Co2Ni4P3 [Amm2] / LAK / calculated energy band gap 0.00 eV
Pb3Se2Te [I4/mmm], (110) surface, 6.2 Å film / DFT-PBEsol (remark: doubtful) / surface energy per unit area 0.15 J m⁻²
NbSSe [P-6m2], neutral S interstitial, 36-atom cell / rev-vdW-DF2 / density of states within about 0.4 eV of the Fermi energy 0.530 states/eV per atom
Cs2TeI6 (cesium tellurium iodide) [Fm-3m], (111) surface plane, 20.1 Å thick film / DFT-PBEsol / EA 4.38 eV
BaO4SrTi(100) surface [I4mm], 5.9 Å thick film / SevenNet-l3i5 (machine-learned potential) / surface energy per unit area 1.01 J m⁻²
L11 CoPt(11-20) surface, 5.3 Å thick film / CHGNet 0.3.0 (machine-learned potential) / surface energy per unit area 1.36 J m⁻²
GaInS2 [P3m1], 2D sheet, number of layers: 1 / r2SCAN+D3(BJ) / calculated minimum direct band gap 2.545 eV
ZnSiO3 (zinc metasilicate) [R32] / HSE06@PBE / calculated max. energy gap near EF 5.268 eV / calculated ε(lowest unoccupied) − ε(highest occupied) 5.268 eV
Ga2SeTe [P6_3mc], As_Se, site fraction 1/8 / PBE+D3(BJ) (remark: doubtful: the moment doesn't fit the electron count, so bands are partly filled on this k-mesh) / calculated ε(lowest unoccupied) − ε(highest occupied) 0.000 eV
AlLi2O4V(100) surface [Pmmn], 4.0 Å thick film / DFT-PBEsol / surface energy per unit area 0.67 J m⁻²
ScS (scandium monosulfide), (001)-oriented film, thickness ≈ 8 Å, In substituted for the outermost Sc / DFT-PBEsol / nearest-neighbor distance averaged over all atoms 2.613 Å / distance between the outermost atomic planes 6.970 Å / substituent–host nearest-neighbor distance in the film 2.739 Å
C2SiTi [P3m1] / DFT-PBE (remark: doubtful: it includes the strain energy of another functional's geometry) / enthalpy of formation -0.12 eV atom⁻¹
Sc2O3 [R3m], (11-20) surface, 6.8 Å film / DFT-PBEsol / EA 2.06 eV
fcc strontium, La_Sr, 12.5% La-doped / DFT-PBE (remark: doubtful) / cell spin magnetic moment 1.094 μ_B
Ge2HfO8Zr [I-4], Al_Ge (site 2 of 2), site fraction 1/4 / PET-OMat-S (machine-learned potential) / substitutional energy -1.44 eV
GaInSe2 [P-3m1], 2D sheet, 3 layers thick / DFT (LDA) / calculated minimum direct band gap 0.755 eV